Calculated properties

| Compound | Symmetry | System | Method | Remark | Result |
|---|---|---|---|---|---|
| La2Ru3Ge5 | #72 | r2SCAN-optimized geometry with lattice parameters c < a < b | r2SCAN meta-GGA | - | ballistic-limit conductance per cross-sectional area, current crossing the (111) plane 0.112 ×10¹⁵ S/m² |
| Cu(111) at zero adsorbate coverage | - | etch step XeF2(g) → F (on 3 Cu) + XeF (on 2 Cu) (XeF2 breaking its Xe-F bond), cell area 0.88 nm² | r2SCAN+rVV10 | not checked against measurements; no saddle was found | barrier height measured from the initial state of the reaction path 0.00 eV |
| V_O with H and F added, near the amorphous Al2O3/amorphous InGaZnO4 interface | - | z = 0.4 Å into amorphous Al2O3, with z = 0 at interface 2 | TASK | one site in one model; a metastable level in HSE06; includes a wider rearrangement of the stack; the same calculation in HSE06 missed its lab check | +2/+1 trap level above the valence band edge of amorphous InGaZnO4 2.31 eV; +1/0 trap level above the valence band edge of amorphous InGaZnO4 1.57 eV |
| clean, distorted cubic TaN(100) surface | - | N atom (bonded to 2 C, and to Ta of the surface) of intact adsorbed pyridine, coverage 0.65 × 10¹⁴ cm⁻² | PBEsol ΔSCF on r2SCAN+rVV10 geometries | its lab check passed, but had no case like this; the thin slab distorts; the surface is metastable, as it has a lower form; the slab is probably too thin, so it may be 0.4 eV off | N 1s core-level binding energy relative to EF (calibrated against one experimental peak) 398.40 eV; N 1s relative binding energy (substrate line set to zero) -0.24 eV |
| 4H-SiC | - | B_{Si} defect, 4H polytype, charge state -1, C_3v symmetry | r2SCAN meta-GGA | - | average B–C bond length over 4 bonds to the defect B 1.772 Å; net μ_spin 0 μB |
| gas-phase dissociation AlMe2(OH2)⁺ → AlMe(OH2)⁺ + CH3 | - | - | ωB97M-V//ωB97X-D3(BJ) | not checked against measurements | dissociation energy (T = 0 K) 3.77 eV |
| single gas-phase pair of neutral K and Hg atoms | - | lowest state identified, spin-unrestricted SCF | scalar-relativistic r2SCAN | - | difference between the numbers of majority- and minority-spin electrons at 2.2 Å 1; difference between the numbers of majority- and minority-spin electrons at 2.4 Å 1; difference between the numbers of majority- and minority-spin electrons at 2.6 Å 1; difference between the numbers of majority- and minority-spin electrons at 2.8 Å 1; difference between the numbers of majority- and minority-spin electrons at 3 Å 1; difference between the numbers of majority- and minority-spin electrons at 3.25 Å 1 |
| InGaZnO4 in the amorphous state | - | O atom (bonded to 1 In, 1 Ga and 2 Zn; to 1 Ga and 2 Zn without the defect; 3.64 Å from the defect) at an O vacancy holding one H (charge -1; as H on metal; the missing O was bonded to 3 In and 1 Zn; nearest metals Zn at 1.7 Å, In at 2.0 Å, In at 2.3 Å, In at 2.3 Å and Zn at 3.0 Å) | LAK on r2SCAN geometries | such values missed their lab check; a learned potential made the glass; it may ionize in a larger cell; metals trap two of the electrons, and in HSE06 such forms are almost never as stable as charge +1; the sign means little, as η is near 1 | NQCC C_Q for ¹⁷O 1.35 MHz |
| the gas-phase ion-pair formation e⁻ + CuCl(NH3) → CuCl⁻ + NH3⁺ + e⁻ | - | - | CCSD(T)//ωB97X-D3(BJ) | not checked against measurements | thermochemical onset at 0 K 10.73 eV |
| interstitial O in amorphous In-Ga-O with an In/Ga atomic ratio of 1/2 | - | site forming a peroxide in charge state 0, one O bonded to Ga (1.95 Å) and In (2.36 Å), the other to Ga (1.91 Å) and In (2.17 Å) | HSE06 (relaxed in HSE06) | a learned potential made the glass; not checked against measurements, and a related check on crystals missed; one site in one model; includes a lasting rearrangement of the glass | effective correlation energy U -0.28 eV |
| elementary step CH3CHCH2* → CH3CHCH* + H* on the Si-terminated (011) surface of IrSi (axes b < a < c) | - | - | r2SCAN+rVV10//rev-vdW-DF2 | the same calculation in rev-vdW-DF2 missed its lab check | energy barrier for the surface reaction from the adsorbed initial state 0.82 eV; ETS relative to the gas-phase reactant -0.62 eV |
| the gas-phase silylation AlCl3 + SiHCl3 → Al(SiCl3)Cl2 + HCl | - | - | r2SCAN-D4//ωB97X-D3(BJ) | not checked against measurements | ΔHr(T = 298 K) 147.1 kJ mol⁻¹ |
| formation of CN* and H* from HCN* on the Mo/N-terminated β-Mo2N(001) slab | - | - | harmonic transition-state theory on RPBE//rev-vdW-DF2 | - | log10 of the forward rate coefficient in s⁻¹ at 200 °C 10.8; log10 of the forward rate coefficient in s⁻¹ at 300 °C 11.2; log10 of the forward rate coefficient in s⁻¹ at 400 °C 11.5; log10(k_rev/s⁻¹) at 300 °C, per site at unit coverages 8.5; log10 of the reactive sticking coefficient at 300 °C 0.0 |
| gaseous Mo(iPrCp)2 | - | name: bis(isopropylcyclopentadienyl)molybdenum | ωB97M-V//ωB97X-D3(BJ) | - | vertical ionisation energy (VIE) 5.73 eV; ionization energy (adiabatic) 5.62 eV |
| cubic zinc-blende Zn0.67Mg0.33O with Y substituted on 4.17% of the cation sites and 2.08% of the cation sites left vacant for charge compensation | - | σ = 0, single SQS configuration, Zn29Mg16Y2O48 | DFT-LDA | not checked against measurements | energy relative to the wurtzite phase 39.7 meV per formula unit |
| NiAl | #221 | Si_{Ni} defect, rich conditions defined by equilibrium with the elemental solids or by vacancy formation energies falling to zero, other intermetallic or compound phases disregarded | PBEsol on r2SCAN geometries | not checked against measurements | Si impurity formation energy in the Ni-rich limit, referenced to bulk Si 1.93 eV; Si impurity formation energy in the Al-rich limit, referenced to bulk Si 0.81 eV |
| bare W(110) | - | ordered monolayer of the carboxylic acid C9H18O2 (R-COOH → RCOO* + ½ H2, R = octyl), 4.04 molecules per nm², 2 per cell | rev-vdW-DF2 | this kind of calculation missed its lab check; such tilts were far too large; a carboxylate has bent over, and binds through its carbon too | avg. tail tilt vs. surface normal 45 ° |
| gas-phase reaction Hf(NMe2)3(OtBu) → Hf(NMe2)3(OH) + Me2C=CH2 | - | - | transition-state theory on PBE0-D3(BJ) | not checked against measurements | log10 of the high-pressure-limit rate constant in s⁻¹ at 200 °C -14.5; log10 of the high-pressure-limit rate constant in s⁻¹ at 300 °C -9.5; log10 of the high-pressure-limit rate constant in s⁻¹ at 400 °C -6.1 |
| monoclinic ZrO2 | P21/c | interstitial N, charge 0, spin 1/2, about C1 symmetry, nucleus: Zr with 7 O at 2.10 to 2.32 Å and 1 N at 2.20 Å, 2.2 Å from the atom with the most spin | HSE06 hybrid DFT | this charge is never the stable one; the isotropic part is numerically unsure by about 3 MHz; the isotropic part lacks core polarization | zirconium-91 principal hyperfine coupling (smallest in magnitude) 3.58 MHz; intermediate-magnitude principal value of the ⁹¹Zr hyperfine tensor 5.88 MHz; largest-magnitude principal value of the ⁹¹Zr hyperfine tensor 6.37 MHz |
| α-cristobalite SiO2(101) with an F coverage of 4.9 nm⁻² | - | ligand transfer F* + NbCl5 → Cl* + NbFCl4, which hands Cl to a top Si atom (originally bonded to 3 O and 1 F), cell area 1.63 nm² | rev-vdW-DF2//r2SCAN+rVV10 | not checked against measurements | adsorption energy E_ads prior to reaction, with negative values for exothermic adsorption -0.34 eV; overall reaction energy, separated reactants to separated products 0.26 eV; energy of the adsorbed products relative to the separated reactants, before desorption -0.06 eV; energy of the desorbed gaseous product relative to its adsorbed state 0.33 eV |
| the reaction CH3C(C)CHCCH3* + O* → CH3C(C)CHCCH2* + OH* on Ru(0001) | - | - | RPBE//rev-vdW-DF2 | not checked against measurements | reaction energy for separately adsorbed reactants and products 0.47 eV |
| amorphous GaZnO_x (Ga/Zn = 1/1) | - | O atom (bonded to 2 Ga and 1 Zn; 3.21 Å from the defect) at interstitial H (charge +1; as a hydroxyl; nearest metals Ga at 2.4 Å, Ga at 2.4 Å, Ga at 2.9 Å, Ga at 3.1 Å and Ga at 3.7 Å) | r2SCAN meta-GGA | such values missed their lab check; a learned potential made the glass | NQCC C_Q for ¹⁷O 6.15 MHz; quadrupolar asymmetry parameter ηQ 0.39 |
| Ir | Fm-3m | jump of one solute W atom into a neighboring Ir vacancy, 2.72 Å jump with fractional vector 0, 0.5, 0.5 | r2SCAN meta-GGA | not checked against measurements | migration energy Em 3.13 eV |
| gas-phase EI fragmentation CHClI + e⁻ → [CHI]⁺ + Cl + 2e⁻ | - | - | ωB97M-V//ωB97X-D3(BJ) | not checked against measurements | thermochemical onset at 0 K 12.37 eV |
| amorphous oxide with a metal composition of In:Ga:Zn = 1:4:1 | - | O atom (neighbours Ga at 1.81 Å (which has 3 O), Zn at 2.00 Å (5 O), Ga at 2.06 Å (5 O); 3.2 Å from the defect) at an O vacancy holding one H (charge 0; as H on metal; the missing O was bonded to 3 Ga; nearest metals Ga at 1.8 Å, Ga at 2.0 Å, Ga at 2.3 Å, In at 2.9 Å and Zn at 3.1 Å) | r2SCAN meta-GGA | a learned potential made the glass; the structure isn't a minimum in HSE06; this form is never the stable one in HSE06 | s-projected atomic spin population (PAW sphere) 0.006 electrons; atomic p spin population (PAW sphere) 0.094 electrons |
| Si | #227 | 90° Shockley partial dislocation with an B interstitial, Burgers vector 1/6⟨112⟩, line along ⟨110⟩, glide plane (111), core structure: glide set, with the single-period reconstruction, one defect per 15.4 Å of line | HSE06 on r2SCAN geometries | the same calculation in r2SCAN missed its lab check | segregation energy to the dislocation with EF at VBM + 0.1 eV, sign chosen so that positive means attraction 1.61 eV; segregation energy to the dislocation with EF at VBM + 0.98 eV, sign chosen so that positive means attraction 2.59 eV |
| gaseous [CuI]2 | - | name: copper monoiodide dimer | PBE0-D3(BJ)//ωB97X-D3(BJ) | not checked against measurements | ionization energy (adiabatic) 8.47 eV; adiabatic electron affinity including structural rearrangement of the anion 1.42 eV |
| monolayer MoS2, with one top S in 16 missing | - | etch step NF3(g) → F (on 2 Mo) + NF2 (near the surface, with no covalent bond to it) (NF3 breaking its N-F bond), 1.40 nm² cell | RPBE//r2SCAN+rVV10 | not checked against measurements; the path was followed in a higher electronic state | E(TS) − E(adsorbed reactants) 0.44 eV; E(TS) − E(separated reactants) 0.56 eV; reverse barrier 1.58 eV; overall reaction barrier, taken as the greatest climb from any state to one after it 0.56 eV |
| orthorhombic ZrO2 (Pca21, No. 29) with 6.25% of its cations replaced by Y, one (001) cation plane being filled before the adjacent one is started, and 1.56% of its O sites left vacant to balance the charge | - | stress-free Zr30Y2O63 supercell, uniform polarization switching through the Pbcm phase, oxygen passing through the cation planes | DFT (PBEsol) | the same calculation in r2SCAN+rVV10 missed its lab check; real films switch at far lower fields | forward-switching intrinsic Ec, from the steepest gradient of the energy–polarization path 15.1 MV/cm; Ec (intrinsic, max. path slope, backward) 15.2 MV/cm |
| polar Pca2₁ phase of ZrO2 with 3.12 cat.% Te | - | stress-free, single Zr31TeO64 special quasirandom structure, collective polarization reversal through the nonpolar tetragonal intermediate | r2SCAN+rVV10 | this method missed its lab check; real films switch at far lower fields | forward-switching intrinsic Ec, from the steepest gradient of the energy–polarization path 13.8 MV/cm; Ec (intrinsic, max. path slope, backward) 13.3 MV/cm |
| hexagonal La2O3 | P-3m1 | vacancy of La, net spin 1 μB at charge -2 and 0 μB at charge -3 | HSE06 hybrid DFT | one charge is never the lowest (negative U); such energies were too low in their lab check | vertical optical emission energy, conduction band to defect, charge -2 before capture 2.80 eV |
| aqueous [MoF6]⁻ | - | octahedral, doublet | ωB97M-V/SMD//B3LYP-D4 with no outer waters | - | intrinsic atomic orbital partial charge on molybdenum 2.17 e; mean q_IAO per F ligand -0.53 e; Mo spin population 0.84 |